C5As4 (space group R3c) (at 4 GPa) was studied in HSE06, where its calculated band gap equals 0.00 eV.
Within PBEsol, Ta2Fe3Co (space group P63/mmc) is found to have a volume of 12.4 Å³/atom.
Cd3ZnS4 (space group R-3m) (at 4 GPa) was studied in PBEsol, where its volume equals 18.0 Å³/atom.
Within r2SCAN, CoPd2PtSi5 (space group P3m1, trigonal) (under uniaxial strain of +3% in the [0001] direction, other dimensions fixed) is found to have a density of states within about 0.2 eV of the Fermi level of 0.348 states/eV per atom, an energy relative to the unstrained cell of 8.271 meV/atom and a uniaxial stress, positive in tension of 5.573 GPa.